Calculated properties

[SevenNet-l3i5 (machine-learned potential)] cubic TaBiSn₂O₆ (Fm3̄m): min. optical phonon freq. at Γ (imag. as negative) = -219.7 cm^-1
[PBEsol+D3] LaAgO2 (P-6m2), -4.5% biaxial strain in the (0001) plane, other dimensions held: calculated E_gap = 0.00 eV
[DFT (LDA)] orthorhombic NbTa₂VO₈ (Cmm2), under biaxial strain of +2% in the (001) plane: total magnetic moment per atom = 0.23 μB/atom
[SevenNet-l3i5 (machine-learned potential)] tetragonal MnNa₄Te₂Cl₂ (I4/mmm) (remark: not the ground state): compression modulus = 18 GPa